First-principles data

wurtzite GaN, vacancy–H defect pair (V$_{Ga}$–H$_{i}$), charge 0, spin 1, about Cs symmetry, nucleus: Ga with 4 N at 1.89 to 1.98 Å, 4.7 Å from the atom with the most spin
functional: HSE06
⁶⁹Ga nuclear quadrupole coupling eQV_zz/h: -20.6 MHz
η: 0.13
local spin population from Voronoi analysis: 0.001 electrons
integrated s spin density inside the atomic PAW sphere: -0.001 electrons
d contribution to the site's PAW-sphere spin magnetisation: 0.002 electrons

hcp Ru (10$\bar{1}$1) facet carrying one N adatom per cell, cut with its top layer 0.34 Å above the next, 105 Å² surface cell
functional: r²SCAN
average interfacial Ru-N bond length (added atoms to substrate): 2.05 angstrom